First-principles data

At the DD-RSH-CAM level, GaAl2P3 (space group P3m1) shows a calculated minimum direct band gap of 3.107 eV.